Relaxed structures from a DFT study of these cases:
- an O vacancy with added H and F near the interface of amorphous SiO2 on amorphous InGaZnO4
- an O vacancy near the interface of amorphous SiO2 on amorphous InGaZnO4

They can include metastable forms and reference structures, such as a clean host or a free molecule. Learned potentials proposed many of the starting structures, and made any amorphous part.

A periodic cell (FGa20HIn20O149Si35Zn20), relaxed in r2SCAN:
246
Lattice="11 0 0 0 11 0 0 0 26.3236" pbc="T T T"
O 7.62 9.95 0.141
Si 9.317 10.071 0.092
O 4.731 10.28 0.111
O 6.72 1.88 0.413
O 9.743 0.541 0.459
O 1.543 7.463 0.517
Zn 8.839 2.146 0.638
O 4.635 3.735 0.59
Zn 0.445 5.774 0.595
Ga 6.292 0.14 0.726
O 2.15 2.488 0.734
O 2.07 10.406 0.81
In 5.404 5.787 0.933
O 9.538 6.016 0.996
O 6.63 7.471 1.168
O 9.997 9.021 1.155
In 8.631 7.567 1.905
Ga 0.94 8.721 1.89
Zn 3.014 3.868 1.977
In 1.914 0.99 2.202
O 9.066 3.241 2.202
O 1.087 4.732 2.195
O 6.104 10.772 2.492
O 4.335 5.395 2.692
Zn 4.66 9.361 2.678
O 2.743 8.444 2.817
Ga 10.719 3.612 2.872
O 10.988 7.468 3.071
O 0.757 10.23 3.145
O 6.042 2.842 3.167
O 0.469 2.009 3.322
O 3.546 10.915 3.296
O 3.172 2.521 3.426
Zn 7.896 2.482 3.501
Zn 3.702 6.99 3.743
O 8.195 8.542 3.686
Ga 5.602 4.511 3.789
O 7.067 5.63 3.914
Zn 0.844 5.913 3.91
Zn 7.439 10.284 3.88
In 5.07 1.193 3.986
Ga 2.288 9.828 4.137
O 8.593 0.819 4.248
O 5.177 8.212 4.24
O 10.41 4.529 4.51
In 10.683 0.606 4.665
In 10.01 8.189 4.776
O 2.465 6.138 4.939
Zn 6.869 7.395 4.88
Ga 2.608 2.208 5.163
O 6.186 10.88 5.277
O 1.804 0.555 5.371
In 8.457 4.941 5.377
O 4.824 4.595 5.454
O 7.341 3.156 5.579
O 2.709 9.004 5.696
O 10.638 9.835 5.772
O 4.318 1.895 5.893
O 8.657 6.959 5.861
Zn 5.06 9.297 5.949
O 0.251 7.016 6.084
O 1.922 3.565 6.241
O 10.159 1.859 6.311
Zn 10.931 3.646 6.341
Ga 3.208 4.978 6.283
In 7.976 1.243 6.366
Ga 1.954 7.522 6.517
Ga 5.685 3.509 6.732
O 6.256 7.915 6.913
In 2.04 10.482 7.229
O 9.502 4.77 7.292
O 3.087 6.388 7.444
O 8.223 10.486 7.44
Ga 10.049 6.635 7.476
Ga 4.564 0.952 7.624
O 6.183 1.828 7.612
Zn 10.09 9.823 7.644
O 4.307 10.131 7.563
O 6.644 4.906 7.669
Ga 7.562 8.815 7.84
O 4.053 3.897 7.894
O 2.805 1.25 8.149
O 1.657 8.617 8.179
Zn 10.412 1.646 8.35
O 9.258 8.12 8.286
O 8.538 2.204 8.442
Ga 2.462 3.005 8.449
Zn 5.728 6.602 8.376
O 0.377 10.988 8.454
Ga 8.023 4.015 8.588
O 0.622 3.24 8.684
O 0.423 6.17 8.731
Ga 6.864 1.462 9.412
In 2.362 6.936 9.402
O 4.423 7.618 9.511
O 6.881 9.076 9.547
Ga 10.847 4.673 9.585
O 5.084 0.705 9.685
In 4.805 9.607 9.71
Zn 4.909 4.092 9.829
O 6.69 3.296 9.926
O 9.019 4.846 9.928
Zn 1.015 9.621 9.961
O 3.205 2.998 10.232
O 6.373 6.114 10.44
O 3.604 5.539 10.585
O 7.726 0.678 10.839
In 8.422 9.622 10.808
O 2.922 10.111 10.767
O 10.386 10.274 10.816
In 3.273 1.114 11.035
O 1.458 7.975 11.069
O 0.665 4.931 11.212
Ga 8.012 5.807 11.207
Ga 4.871 6.728 11.345
O 9.853 2.423 11.351
Zn 2.476 4.256 11.506
O 9.08 7.227 11.647
Ga 10.675 0.82 11.819
In 7.823 2.662 11.793
O 1.367 1.555 11.973
O 4.811 8.469 12.106
O 5.804 2.466 12.343
In 0.219 6.845 12.305
Zn 10.788 3.678 12.483
O 7.719 4.633 12.606
In 2.747 8.897 12.734
O 7.555 9.43 12.69
O 3.705 1.137 13.134
O 4.694 5.719 13.136
O 2.287 6.833 13.341
O 9.947 10.945 13.344
O 2.57 4.145 13.422
Zn 7.956 0.163 13.526
Zn 8.529 7.89 13.468
Si 5.228 1.573 13.581
O 10.653 5.282 13.583
Ga 5.791 9.206 13.587
O 10.427 8.281 13.706
O 6 0.132 13.762
O 1.367 10.062 13.764
O 8.268 2.037 13.917
Si 3.203 5.601 13.884
In 1.998 2.053 14.008
In 6.141 4.311 14.014
O 10.913 2.501 14.058
Si 10.828 9.793 14.138
O 6.842 7.88 14.498
O 4.095 9.217 14.565
H 8.842 6.359 14.693
O 5.253 2.612 14.806
Si 9.52 2.448 14.886
Si 9.874 5.358 14.99
O 9.191 3.954 15.396
O 3.419 5.639 15.488
O 6.651 5.445 15.605
O 10.264 9.952 15.67
Si 6.873 6.982 15.875
O 2.148 2.4 15.973
Si 3.911 9.839 16.077
O 9.687 1.474 16.159
O 10.86 5.814 16.168
O 2.705 10.904 16.199
O 5.313 10.57 16.402
F 8.265 7.272 16.606
O 7.843 10.731 16.636
Si 9.454 10.95 16.654
O 5.833 7.662 16.855
Si 3.426 5.129 17.03
Si 2.447 1.275 17.06
O 4.466 3.914 17.159
Si 6.448 0.205 17.336
O 3.618 8.764 17.258
O 6.285 1.82 17.417
O 1.91 4.809 17.519
Si 0.456 5.516 17.627
Si 4.659 7.716 17.932
O 3.748 1.568 17.997
Si 4.976 2.622 17.969
O 1.226 1.104 18.099
O 3.958 6.278 18.052
O 9.991 10.742 18.156
O 0.606 6.98 18.311
O 10.463 4.58 18.51
O 6.319 10.642 18.856
Si 10.947 0.749 18.989
O 10.038 2.06 19.292
O 5.394 8.205 19.31
O 5.371 3.128 19.465
O 2.557 8.149 19.733
Si 10.273 3.579 19.765
Si 1.123 7.389 19.768
Si 5.685 9.676 19.973
O 0.418 0.045 20.357
O 3.077 3.997 20.406
O 0.096 8.409 20.499
O 4.204 10.07 20.532
O 1.311 6.044 20.635
O 0.602 3.537 20.675
Si 4.659 3.882 20.686
O 9.048 4.083 20.724
O 5.167 5.413 20.883
Si 3.246 8.862 21.026
Si 1.743 4.568 21.097
O 6.61 9.715 21.296
Si 0.535 9.755 21.308
O 4.006 7.696 21.873
O 2.046 9.535 21.869
O 4.914 3.054 22.052
Si 4.971 6.424 22.128
Si 8.779 3.93 22.309
O 6.456 6.945 22.451
O 7.496 2.995 22.572
O 10.626 9.971 22.598
O 1.929 4.662 22.695
Si 6.602 10.334 22.815
O 5.951 0.819 22.854
O 8.868 8.032 22.864
Si 6.043 2.415 23.008
O 10.124 3.389 23.023
O 8.509 5.382 23.056
Si 7.833 6.864 23.247
O 8.164 10.57 23.198
O 4.366 5.549 23.38
Si 9.343 9.499 23.408
Si 2.907 5.03 23.912
O 5.904 9.354 23.872
O 5.728 2.853 24.539
Si 10.554 3.406 24.592
O 2.332 6.322 24.722
O 0.727 2.32 24.826
O 2.956 3.673 24.81
O 7.564 6.92 24.856
O 9.726 9.452 24.971
O 2.984 0.895 25.14
O 2.832 9.059 25.085
O 10.895 4.899 25.181
Si 2.235 2.341 25.441
O 9.123 3.141 25.351
In 8.698 5.244 25.64
Si 2.74 7.546 25.707
In 6.152 8.434 25.653
Si 3.14 10.447 25.911
Si 5.932 3.191 26.105
O 4.292 7.243 26.188
O 6.864 4.533 26.311

A periodic cell (FGa20HIn20O149Si35Zn20, charge +2), relaxed in r2SCAN:
246
Lattice="11 0 0 0 11 0 0 0 26.3236" pbc="T T T"
O 6.896 4.538 0.015
Si 9.329 10.089 0.113
O 4.726 10.276 0.147
O 7.636 9.975 0.199
O 6.73 1.895 0.413
O 9.786 0.554 0.47
O 1.57 7.471 0.52
Zn 8.85 2.149 0.582
O 4.65 3.755 0.575
Zn 0.468 5.792 0.568
Ga 6.286 0.161 0.731
O 2.159 2.509 0.734
O 2.056 10.406 0.816
In 5.428 5.802 0.923
O 9.566 6.023 1.007
O 6.661 7.477 1.175
O 10.023 9.045 1.177
In 8.655 7.582 1.902
Ga 0.933 8.758 1.864
Zn 3.028 3.889 1.952
In 1.876 1.014 2.184
O 9.096 3.226 2.173
O 1.094 4.752 2.198
O 6.063 10.838 2.508
Zn 4.608 9.426 2.631
O 4.323 5.434 2.682
O 2.715 8.486 2.822
Ga 10.725 3.635 2.86
O 10.985 7.509 3.086
O 6.045 2.886 3.198
O 0.728 10.279 3.158
O 3.498 10.973 3.312
O 0.518 2.07 3.402
Zn 7.888 2.478 3.424
O 3.188 2.588 3.453
Zn 3.692 7.031 3.715
O 8.189 8.582 3.683
Ga 5.574 4.554 3.786
O 7.034 5.677 3.911
Zn 0.841 5.943 3.862
Zn 7.408 10.32 3.854
In 5.023 1.256 3.988
Ga 2.258 9.857 4.133
O 8.572 0.855 4.248
O 5.146 8.286 4.217
O 10.385 4.559 4.501
In 10.655 0.628 4.667
Zn 6.849 7.462 4.825
In 9.996 8.209 4.783
O 2.44 6.183 4.943
Ga 2.531 2.251 5.145
In 8.431 4.973 5.333
O 6.174 10.966 5.282
O 1.756 0.6 5.432
O 4.796 4.641 5.462
O 7.305 3.21 5.648
O 2.674 9.059 5.703
O 10.579 9.867 5.796
O 4.239 1.944 5.929
O 8.632 6.982 5.868
Zn 5.033 9.395 5.91
O 0.237 7.029 6.114
In 7.908 1.247 6.35
O 10.112 1.873 6.334
O 1.859 3.594 6.298
Zn 10.852 3.669 6.298
Ga 3.163 4.995 6.258
Ga 1.953 7.551 6.475
Ga 5.653 3.533 6.722
O 6.204 7.997 6.864
O 9.43 4.795 7.305
In 1.977 10.516 7.257
O 3.2 6.466 7.406
Ga 10.006 6.653 7.471
O 8.121 10.518 7.521
Ga 4.494 1.007 7.624
O 6.123 1.866 7.63
Zn 9.994 9.858 7.639
O 4.246 10.186 7.556
O 6.488 4.928 7.775
O 3.981 3.952 7.908
Ga 7.502 8.802 7.895
Zn 5.298 6.648 7.988
O 1.604 8.623 8.162
O 2.749 1.288 8.293
Zn 10.364 1.677 8.344
O 9.214 8.127 8.306
Ga 2.395 3.087 8.449
O 8.491 2.243 8.466
O 0.298 10.987 8.504
Ga 7.97 4.056 8.57
O 0.566 3.245 8.821
O 0.399 6.158 8.751
Ga 6.839 1.481 9.389
In 2.286 7.006 9.384
O 4.385 7.66 9.473
O 6.846 9.052 9.621
O 5.053 0.723 9.7
Ga 10.796 4.71 9.661
In 4.775 9.644 9.687
Zn 4.949 4.244 9.754
O 6.671 3.286 10.002
O 8.956 4.87 9.956
Zn 0.905 9.616 9.958
O 3.153 3.103 10.271
O 3.473 5.645 10.562
O 6.225 5.953 10.582
O 2.787 10.134 10.683
In 3.121 1.142 10.784
O 7.659 0.702 10.854
In 8.361 9.67 10.878
O 10.356 10.276 10.972
Ga 7.943 5.932 11.11
O 1.379 7.984 11.108
Ga 4.778 6.808 11.269
O 0.538 4.976 11.358
O 9.828 2.393 11.499
Zn 2.447 4.369 11.526
O 8.979 7.336 11.626
In 7.824 2.648 11.781
Ga 10.658 0.794 11.953
O 4.754 8.533 12.039
O 1.26 1.765 12.244
In 0.121 6.895 12.388
Zn 0.05 3.488 12.494
O 5.883 2.589 12.554
O 7.707 4.726 12.63
In 2.693 8.962 12.685
O 3.723 0.932 12.798
O 7.566 9.522 12.82
O 4.494 5.723 13.114
H 8.493 4.947 13.191
Si 5.107 1.462 13.47
O 2.357 4.232 13.479
O 2.124 6.908 13.463
Zn 8.518 7.933 13.507
Ga 5.77 9.191 13.533
O 9.962 0.098 13.56
O 9.998 5.585 13.68
O 10.373 8.397 13.721
O 1.369 10.13 13.75
O 5.983 0.156 13.805
Zn 7.955 0.191 13.802
In 5.753 4.212 13.957
Si 3.057 5.677 13.95
In 2.359 2.093 14.084
O 8.212 2.123 14.054
Si 10.859 9.861 14.222
O 6.712 7.684 14.31
O 10.738 3.229 14.436
O 4.108 9.187 14.507
O 4.566 2.484 14.623
Si 10.25 4.792 15.045
Si 9.317 2.566 15.138
O 6.466 5.263 15.473
O 3.413 5.618 15.527
Si 6.951 6.754 15.636
O 8.97 4.051 15.747
F 8.564 6.821 15.737
O 10.411 9.968 15.788
O 1.895 2.047 16.007
O 0.244 5.478 16.069
Si 4.016 9.669 16.078
O 9.739 1.486 16.229
O 5.394 10.462 16.344
O 2.745 10.607 16.373
O 7.902 10.728 16.474
Si 9.509 10.942 16.705
O 4.501 3.744 17.003
O 6.429 7.471 16.957
Si 2.405 1.019 17.132
Si 3.603 5.069 17.057
O 4.007 8.443 17.121
Si 6.512 0.131 17.269
O 6.28 1.739 17.315
Si 0.644 5.405 17.646
O 2.141 4.794 17.696
Si 4.968 2.509 17.924
Si 5.106 7.534 17.891
O 3.739 1.459 17.953
O 4.403 6.096 18.014
O 1.244 0.848 18.23
O 0.637 6.924 18.209
O 9.886 10.724 18.241
O 10.595 4.496 18.471
O 6.474 10.567 18.78
Si 10.901 0.673 19.092
O 10.068 2.044 19.291
O 5.678 8.11 19.293
O 5.355 3.059 19.395
O 2.617 8.071 19.588
Si 1.169 7.346 19.676
Si 10.345 3.553 19.771
Si 5.84 9.615 19.927
O 4.309 9.968 20.341
O 3.14 3.991 20.434
O 0.165 8.375 20.42
O 0.267 0.011 20.5
O 1.335 5.993 20.534
O 0.674 3.482 20.672
Si 4.721 3.824 20.665
O 9.127 4.108 20.701
O 5.292 5.332 20.855
Si 3.326 8.794 20.866
Si 1.787 4.551 21.087
Si 0.595 9.668 21.323
O 6.694 9.737 21.278
O 4.064 7.63 21.731
O 2.16 9.515 21.714
O 4.982 2.977 22.012
Si 5.025 6.374 22.068
Si 8.833 3.943 22.288
O 6.481 6.938 22.437
O 7.558 2.996 22.531
O 1.925 4.707 22.683
O 10.82 9.74 22.713
Si 6.744 10.342 22.802
O 6.072 0.81 22.893
O 8.892 8.004 22.872
Si 6.121 2.409 23.001
O 10.179 3.406 23.003
O 8.536 5.375 23.049
O 8.329 10.574 23.098
Si 7.848 6.848 23.245
O 4.382 5.527 23.32
Si 9.427 9.443 23.421
Si 2.931 5.034 23.89
O 6.073 9.358 23.874
O 5.786 2.887 24.519
Si 10.58 3.417 24.576
O 2.382 6.318 24.73
O 0.741 2.323 24.83
O 2.976 3.668 24.782
O 7.572 6.896 24.855
O 9.698 9.426 25.006
O 2.846 9.067 25.086
O 2.998 0.9 25.16
O 10.917 4.905 25.182
O 9.137 3.154 25.315
Si 2.25 2.35 25.434
In 8.723 5.25 25.644
Si 2.769 7.552 25.708
In 6.205 8.437 25.657
Si 3.14 10.449 25.92
Si 5.955 3.211 26.093
O 4.325 7.269 26.193

A periodic cell (FGa20HIn20O149Si35Zn20), relaxed in r2SCAN:
246
Lattice="11 0 0 0 11 0 0 0 26.3236" pbc="T T T"
Si 9.319 10.081 0.113
O 4.749 10.312 0.052
O 7.628 9.994 0.163
O 9.786 0.555 0.409
O 6.734 1.908 0.394
O 1.542 7.494 0.498
Zn 8.85 2.144 0.599
O 4.637 3.758 0.562
Zn 0.472 5.791 0.573
Ga 6.279 0.176 0.718
O 2.142 2.526 0.708
O 2.092 10.456 0.787
In 5.408 5.816 0.944
O 9.577 6.021 1.012
O 6.682 7.464 1.147
O 9.989 9.044 1.19
Ga 0.89 8.729 1.904
Zn 2.992 3.902 1.962
In 8.661 7.55 1.96
In 1.873 1.024 2.177
O 9.046 3.243 2.161
O 1.07 4.755 2.189
O 6.046 10.819 2.477
Zn 4.591 9.412 2.646
O 4.279 5.427 2.67
Ga 10.685 3.639 2.848
O 2.657 8.476 2.816
O 6.005 2.889 3.149
O 10.921 7.493 3.098
O 0.705 10.276 3.127
O 0.458 2.054 3.341
O 3.491 10.953 3.294
O 3.143 2.561 3.419
Zn 7.857 2.506 3.463
Zn 3.642 7.023 3.715
O 8.159 8.569 3.709
Ga 5.55 4.551 3.773
Zn 7.383 10.31 3.847
O 7.013 5.677 3.887
Zn 0.791 5.93 3.894
In 5.01 1.251 3.97
Ga 2.229 9.87 4.132
O 8.549 0.841 4.218
O 5.108 8.261 4.182
O 10.351 4.558 4.485
In 10.627 0.62 4.644
Zn 6.805 7.444 4.834
In 9.962 8.205 4.829
O 2.405 6.176 4.94
Ga 2.517 2.246 5.135
O 6.138 10.943 5.256
O 1.742 0.586 5.378
O 4.765 4.63 5.442
In 8.393 4.972 5.351
O 7.282 3.177 5.585
O 2.655 9.043 5.688
O 10.613 9.863 5.807
O 4.225 1.941 5.898
O 8.6 6.978 5.904
Zn 4.988 9.377 5.885
O 0.213 7.011 6.135
In 7.89 1.223 6.334
O 10.096 1.861 6.311
O 1.83 3.589 6.256
Zn 10.835 3.659 6.285
Ga 3.133 4.979 6.255
Ga 1.932 7.545 6.487
Ga 5.626 3.513 6.698
O 6.147 7.958 6.816
In 1.93 10.51 7.229
O 9.424 4.77 7.302
O 3.171 6.444 7.406
Ga 9.985 6.633 7.501
O 4.217 10.174 7.531
O 8.1 10.469 7.468
Ga 4.459 0.998 7.608
O 6.099 1.84 7.596
Zn 9.971 9.84 7.648
O 6.508 4.91 7.7
Ga 7.468 8.753 7.83
O 3.966 3.933 7.899
Zn 5.28 6.604 7.982
O 2.716 1.274 8.235
O 1.606 8.612 8.175
Zn 10.352 1.668 8.324
O 9.179 8.111 8.33
O 8.463 2.205 8.437
Ga 2.389 3.057 8.48
Ga 7.954 4.026 8.54
O 0.276 10.977 8.5
O 0.554 3.225 8.812
O 0.359 6.151 8.796
Ga 6.795 1.462 9.36
In 2.269 6.965 9.393
O 4.361 7.619 9.478
O 6.784 9.018 9.549
In 4.726 9.628 9.627
O 5.019 0.721 9.686
Ga 10.779 4.668 9.665
Zn 4.895 4.198 9.779
O 6.643 3.274 9.958
O 8.934 4.817 9.95
Zn 0.929 9.616 9.953
O 3.165 3.068 10.276
O 3.433 5.613 10.624
O 6.207 5.924 10.568
In 8.342 9.664 10.721
O 2.826 10.105 10.734
O 7.642 0.685 10.826
In 3.137 1.121 10.905
O 10.332 10.232 10.927
Ga 7.927 5.905 11.068
O 1.382 7.976 11.124
Ga 4.76 6.785 11.254
O 0.509 4.94 11.384
O 9.783 2.41 11.456
Zn 2.408 4.287 11.556
O 9.026 7.25 11.608
In 7.764 2.635 11.734
Ga 10.618 0.795 11.845
O 1.269 1.623 12.044
O 4.751 8.477 12.084
In 0.136 6.859 12.365
O 5.8 2.549 12.471
Zn 10.814 3.607 12.559
O 7.662 4.706 12.619
In 2.684 8.913 12.685
O 7.523 9.496 12.694
O 3.651 1.058 13.003
H 8.45 4.892 13.181
O 4.531 5.727 13.168
Zn 8.532 8.002 13.353
O 9.954 0.018 13.481
O 2.432 4.157 13.511
O 2.116 6.843 13.489
Ga 5.776 9.221 13.49
Zn 7.954 0.224 13.598
Si 5.116 1.502 13.563
O 5.986 0.141 13.725
O 9.981 5.496 13.72
O 10.384 8.325 13.759
O 1.382 10.095 13.812
In 5.781 4.183 13.915
In 1.99 1.987 14.033
O 8.269 2.118 14.018
Si 3.075 5.62 13.961
O 10.913 2.747 14.248
Si 10.849 9.825 14.201
O 6.897 7.77 14.454
O 4.17 9.169 14.549
O 4.952 2.487 14.816
Si 9.503 2.487 15.016
Si 9.869 5.287 15.29
O 6.578 5.234 15.436
O 3.438 5.623 15.553
O 9.123 3.944 15.699
Si 6.965 6.72 15.662
F 8.749 6.525 15.83
O 10.39 9.934 15.767
O 2.11 2.036 16.018
O 0.152 5.639 16.143
Si 4.105 9.684 16.098
O 9.772 1.463 16.227
O 5.433 10.566 16.332
O 2.798 10.539 16.481
O 7.938 10.703 16.568
Si 9.542 10.937 16.704
O 4.497 3.759 17.089
Si 3.611 5.085 17.076
O 6.602 7.339 17.076
O 4.211 8.456 17.138
Si 2.514 1.003 17.159
Si 6.555 0.17 17.297
O 6.37 1.778 17.405
O 2.127 4.867 17.699
Si 0.638 5.481 17.687
Si 5.22 7.501 17.945
O 3.838 1.426 18.014
Si 5.025 2.52 17.963
O 4.431 6.107 18.038
O 9.993 10.715 18.229
O 1.332 0.894 18.253
O 0.625 6.992 18.266
O 10.592 4.551 18.495
O 6.471 10.556 18.791
Si 10.976 0.692 19.076
O 10.125 2.058 19.262
O 5.402 3.079 19.44
O 5.756 8.088 19.355
O 2.631 8.116 19.617
Si 1.184 7.394 19.724
Si 10.36 3.562 19.767
Si 5.881 9.613 19.954
O 3.15 4.01 20.412
O 4.354 9.962 20.378
O 0.319 0.049 20.505
O 1.358 6.023 20.547
O 0.186 8.411 20.483
O 0.683 3.517 20.677
Si 4.727 3.838 20.684
O 9.118 4.082 20.679
O 5.294 5.347 20.883
Si 3.347 8.817 20.904
Si 1.807 4.575 21.087
O 6.753 9.763 21.288
Si 0.623 9.721 21.358
O 2.189 9.557 21.747
O 4.06 7.634 21.759
O 4.951 2.986 22.033
Si 5.041 6.391 22.096
Si 8.822 3.956 22.271
O 6.497 6.971 22.425
O 7.531 3.03 22.517
O 1.96 4.731 22.675
O 10.833 9.805 22.736
O 8.91 8.04 22.841
Si 6.768 10.36 22.818
O 6.082 0.823 22.885
Si 6.108 2.423 23.009
O 10.158 3.412 22.991
O 8.551 5.411 22.974
O 8.347 10.606 23.131
Si 7.873 6.874 23.227
O 4.407 5.548 23.349
Si 9.441 9.464 23.436
Si 2.942 5.064 23.903
O 6.094 9.354 23.858
O 5.776 2.894 24.519
Si 10.569 3.436 24.568
O 2.38 6.36 24.708
O 0.743 2.35 24.791
O 2.973 3.698 24.778
O 7.604 6.907 24.83
O 9.707 9.394 25.014
O 2.998 0.933 25.106
O 2.837 9.094 25.063
O 10.911 4.928 25.155
O 9.136 3.166 25.318
Si 2.245 2.372 25.419
In 8.713 5.26 25.674
Si 2.756 7.588 25.707
In 6.207 8.45 25.664
Si 3.151 10.486 25.886
Si 5.946 3.223 26.097
O 4.309 7.295 26.195
O 6.873 4.561 26.315

A periodic cell (FGa20HIn20O149Si35Zn20), relaxed in r2SCAN:
246
Lattice="11 0 0 0 11 0 0 0 26.3236" pbc="T T T"
O 4.752 10.313 0.022
Si 9.322 10.087 0.116
O 7.631 10.008 0.151
O 9.797 0.554 0.443
O 6.736 1.918 0.402
O 1.53 7.498 0.492
Zn 8.845 2.137 0.612
O 4.635 3.765 0.572
Zn 0.476 5.789 0.569
Ga 6.272 0.183 0.698
O 2.13 2.531 0.697
O 2.096 10.467 0.77
In 5.404 5.823 0.951
O 9.582 6.008 1.026
O 6.694 7.458 1.137
O 9.978 9.029 1.179
Zn 2.973 3.912 1.947
Ga 0.854 8.723 1.903
In 8.661 7.538 1.971
In 1.836 1.029 2.154
O 9.026 3.256 2.159
O 1.053 4.763 2.194
O 6.003 10.826 2.449
Zn 4.538 9.426 2.611
O 4.244 5.443 2.661
O 2.601 8.482 2.811
Ga 10.657 3.659 2.854
O 5.968 2.91 3.132
O 10.877 7.501 3.111
O 0.663 10.292 3.101
O 3.448 10.954 3.28
O 0.448 2.08 3.354
O 3.113 2.558 3.38
Zn 7.819 2.541 3.455
Zn 3.591 7.032 3.703
O 8.134 8.582 3.701
Ga 5.512 4.567 3.767
Zn 7.342 10.317 3.81
In 4.964 1.267 3.933
O 6.974 5.699 3.873
Zn 0.756 5.937 3.891
O 5.057 8.277 4.141
Ga 2.18 9.885 4.123
O 8.512 0.851 4.173
O 10.303 4.585 4.484
In 10.584 0.623 4.614
Zn 6.758 7.471 4.795
In 9.924 8.211 4.849
O 2.361 6.19 4.943
Ga 2.439 2.249 5.08
O 6.096 10.955 5.211
O 1.694 0.577 5.349
O 4.711 4.64 5.429
In 8.347 5.016 5.356
O 7.248 3.205 5.555
O 2.589 9.041 5.677
O 4.147 1.949 5.844
Zn 4.94 9.397 5.838
O 10.586 9.878 5.808
O 8.546 7.022 5.93
O 1.766 3.591 6.202
Ga 3.071 4.961 6.241
O 0.17 7.024 6.171
In 7.853 1.234 6.272
O 10.052 1.862 6.282
Zn 10.778 3.67 6.284
Ga 1.898 7.543 6.494
Ga 5.574 3.522 6.676
O 6.086 7.967 6.756
In 1.843 10.501 7.208
O 9.377 4.805 7.301
O 3.123 6.423 7.406
O 8.03 10.475 7.419
Ga 4.369 0.995 7.525
O 6.03 1.809 7.484
Ga 9.96 6.653 7.549
O 4.163 10.167 7.487
O 6.466 4.95 7.629
Zn 9.901 9.875 7.633
Ga 7.418 8.739 7.771
O 3.906 3.915 7.886
Zn 5.227 6.585 7.884
O 2.643 1.265 8.181
O 1.607 8.606 8.202
Zn 10.29 1.674 8.302
O 9.136 8.148 8.35
O 8.401 2.24 8.374
Ga 2.332 3.035 8.482
Ga 7.897 4.067 8.487
O 0.211 10.976 8.509
O 0.496 3.234 8.768
O 0.314 6.148 8.85
Ga 6.707 1.412 9.205
In 2.264 6.929 9.407
O 4.387 7.563 9.444
O 6.732 9.009 9.486
O 4.946 0.72 9.622
In 4.681 9.612 9.567
Ga 10.735 4.643 9.698
O 6.505 3.248 9.801
Zn 4.781 4.175 9.835
O 8.88 4.716 9.964
Zn 0.927 9.602 9.96
O 3.075 3.061 10.282
O 7.622 0.646 10.613
In 8.351 9.65 10.589
O 3.445 5.598 10.7
O 2.84 10.09 10.735
O 6.276 5.842 10.814
In 3.162 1.109 10.936
O 10.335 10.178 10.967
O 1.416 7.955 11.129
Ga 4.816 6.809 11.2
Ga 7.995 5.706 11.319
In 7.763 2.62 11.392
O 0.409 4.882 11.433
O 9.784 2.315 11.495
Zn 2.284 4.274 11.571
O 9.073 7.135 11.662
Ga 10.661 0.757 11.863
O 1.325 1.502 12.04
O 4.765 8.495 12.041
In 0.161 6.862 12.376
O 6.004 2.495 12.517
O 8.102 4.342 12.638
O 7.556 9.508 12.566
Zn 10.231 3.831 12.651
In 2.704 8.893 12.694
O 3.709 1.22 13.035
O 4.504 5.926 13.26
Zn 8.574 8.062 13.29
Ga 5.808 9.245 13.42
O 9.987 0.042 13.532
O 2.481 4.19 13.521
O 2.092 6.857 13.524
Zn 7.994 0.196 13.551
Si 5.206 1.521 13.57
O 6.021 0.108 13.663
O 10.179 5.573 13.809
O 10.4 8.353 13.773
O 1.418 10.079 13.829
H 5.269 5.835 13.869
In 1.949 2.081 13.973
Si 3.04 5.641 14.027
O 10.889 2.798 14.232
Si 10.887 9.832 14.23
O 8.28 1.992 14.348
In 6.844 3.598 14.263
O 6.98 7.978 14.515
O 4.218 9.19 14.524
O 5.279 2.398 14.912
O 6.436 5.44 15.034
Si 9.619 2.453 15.153
Si 9.917 5.304 15.322
O 3.382 5.663 15.615
Si 6.984 6.799 15.589
O 9.092 3.964 15.692
F 8.716 6.494 15.816
O 10.453 9.947 15.806
O 2.188 2.064 15.958
Si 4.183 9.714 16.069
O 0.146 5.608 16.25
O 5.524 10.584 16.319
O 9.973 1.486 16.377
O 2.878 10.567 16.466
O 8.035 10.773 16.64
Si 9.643 10.94 16.78
Si 2.57 1.038 17.112
O 4.577 3.815 17.087
Si 3.61 5.091 17.113
O 6.595 7.192 17.069
O 4.287 8.474 17.1
Si 6.615 0.206 17.312
O 6.435 1.817 17.435
O 2.143 4.809 17.758
Si 0.664 5.45 17.774
Si 5.233 7.491 17.94
O 3.883 1.468 17.979
Si 5.072 2.553 17.96
O 4.382 6.14 18.087
O 1.385 0.939 18.209
O 0.66 6.974 18.317
O 10.099 10.669 18.296
O 10.607 4.524 18.564
O 6.487 10.587 18.802
Si 0.08 0.687 19.099
O 10.184 2.019 19.321
O 5.807 8.101 19.324
O 5.425 3.094 19.449
O 2.663 8.116 19.65
Si 10.385 3.526 19.828
Si 1.216 7.398 19.768
Si 5.912 9.619 19.949
O 3.171 4.026 20.42
O 4.386 9.95 20.392
O 0.497 0.06 20.514
O 0.226 8.426 20.521
O 1.376 6.026 20.59
O 0.708 3.512 20.737
Si 4.744 3.836 20.699
O 9.118 4.039 20.704
O 5.336 5.332 20.913
Si 3.392 8.803 20.937
Si 1.835 4.577 21.118
O 6.787 9.755 21.283
Si 0.694 9.729 21.392
O 4.113 7.617 21.773
O 2.244 9.516 21.816
O 4.944 2.968 22.04
Si 5.09 6.379 22.124
Si 8.822 3.948 22.297
O 6.544 6.968 22.435
O 7.517 3.047 22.555
O 2.001 4.731 22.698
O 10.857 9.855 22.737
O 8.957 8.051 22.845
Si 6.788 10.354 22.812
O 6.093 0.813 22.876
Si 6.099 2.411 23.023
O 10.155 3.39 23.007
O 8.59 5.417 22.981
O 8.364 10.615 23.127
Si 7.922 6.884 23.237
O 4.451 5.546 23.382
Si 9.47 9.485 23.435
O 6.116 9.344 23.849
Si 2.979 5.066 23.926
O 5.75 2.863 24.532
Si 10.576 3.43 24.58
O 2.403 6.358 24.72
O 0.754 2.346 24.78
O 2.994 3.696 24.791
O 7.649 6.922 24.838
O 9.732 9.425 25.013
O 3.006 0.937 25.09
O 2.833 9.095 25.053
O 10.918 4.924 25.157
O 9.146 3.161 25.336
Si 2.252 2.371 25.412
In 8.718 5.254 25.689
Si 2.757 7.597 25.715
In 6.22 8.449 25.662
Si 3.152 10.49 25.869
Si 5.938 3.226 26.101
O 4.307 7.316 26.216
O 6.859 4.571 26.286
